Computed values

Fe3CoNi2 (space group C2/m), +1% uniaxial strain along [001]
functional: DFT (PBE)
total magnetic moment per atom: 1.76 μ_B/atom